{"compound": "Mg2Cd3S5", "space_group": "R-3m", "system": "Al substituting for Cd (site 2 of 2), 1 in 9", "method": "r2SCAN meta-GGA", "computed largest eigenvalue gap in the neighborhood of the Fermi level [eV]": 1.602, "computed ε(lowest unoccupied) − ε(highest occupied) [eV]": 0.000}
{"compound": "rhombohedral CdN3O6Tl", "space_group": "R3, rhombohedral", "system": "selenium substituting for oxygen (site 1 of 2), 16.7% Se", "method": "r2SCAN meta-GGA", "computed largest eigenvalue gap in the neighborhood of the Fermi level [eV]": 1.222, "computed ε(lowest unoccupied) − ε(highest occupied) [eV]": 1.222}
{"compound": "monoclinic CsRbTe3", "space_group": "Cc, monoclinic", "system": "selenium substituting for tellurium (5-fold site), 1 in 18", "method": "HSE06 hybrid DFT", "computed largest eigenvalue gap in the neighborhood of the Fermi level [eV]": 1.102, "computed ε(lowest unoccupied) − ε(highest occupied) [eV]": 1.102}
{"compound": "rhombohedral AlGa4InN6", "space_group": "R3, rhombohedral", "system": "neutral aluminum-on-gallium antisite (site 2 of 2), 24-atom cell", "method": "HSE06 hybrid DFT", "computed largest eigenvalue gap in the neighborhood of the Fermi level [eV]": 3.100, "computed ε(lowest unoccupied) − ε(highest occupied) [eV]": 3.100}
{"compound": "zinc-blende gallium(III) nitride", "space_group": "F-43m, cubic", "system": "chromium substituting for gallium, 3.7% Cr", "method": "DD-RSH-CAM", "remark": "doubtful: the cells may be in different spin or electronic states, so their differences needn't come from the stated change", "computed largest eigenvalue gap in the neighborhood of the Fermi level [eV]": 2.229, "computed ε(lowest unoccupied) − ε(highest occupied) [eV]": 2.229, "measured": "undoped GaN (zincblende, F-43m): band gap = 3.3 eV (0 K)"}
{"compound": "trigonal ordered Ga0.875Al0.125Se", "space_group": "P3m1, trigonal", "system": "neutral vacant gallium site (site 7 of 7), 48-atom cell", "method": "PBEsol+D3(BJ)", "computed largest eigenvalue gap in the neighborhood of the Fermi level [eV]": 0.240, "computed ε(lowest unoccupied) − ε(highest occupied) [eV]": 0.000}
{"compound": "4H-zinc(II) sulfide", "space_group": "P63mc, hexagonal", "method": "revPBE0", "computed largest eigenvalue gap in the neighborhood of the Fermi level [eV]": 4.056, "computed ε(lowest unoccupied) − ε(highest occupied) [eV]": 4.056, "measured": "band gap = 3.85 eV (4H)"}
{"compound": "AuInTe2", "space_group": "P21", "method": "HISS", "computed largest eigenvalue gap in the neighborhood of the Fermi level [eV]": 0.935, "computed ε(lowest unoccupied) − ε(highest occupied) [eV]": 0.935}
{"compound": "Mn2S6Ti", "system": "neutral vacant manganese site in a sheet, 27-atom cell", "method": "HSE06 hybrid DFT", "remark": "doubtful", "computed largest eigenvalue gap in the neighborhood of the Fermi level [eV]": 0.531, "computed ε(lowest unoccupied) − ε(highest occupied) [eV]": 0.531}
{"compound": "tetragonal Cl6IrK2Na", "space_group": "I4/m, tetragonal", "system": "fluorine substituting for chlorine (2-fold site), 1 in 18", "method": "ωB97X", "computed largest eigenvalue gap in the neighborhood of the Fermi level [eV]": 8.640, "computed ε(lowest unoccupied) − ε(highest occupied) [eV]": 8.640}
{"compound": "monoclinic Na2SbScTe4", "space_group": "P2/m, monoclinic", "method": "HSE06 hybrid DFT", "computed largest eigenvalue gap in the neighborhood of the Fermi level [eV]": 1.426, "computed ε(lowest unoccupied) − ε(highest occupied) [eV]": 1.426}
{"compound": "monoclinic dirubidium molybdate", "system": "nitrogen substituting for oxygen (site 1 of 3), 1 in 16", "method": "DFT (PBEsol)", "remark": "doubtful: it relaxed to a cell whose proportions differ from the given one's by over 8%", "computed largest eigenvalue gap in the neighborhood of the Fermi level [eV]": 3.068, "computed ε(lowest unoccupied) − ε(highest occupied) [eV]": 0.455}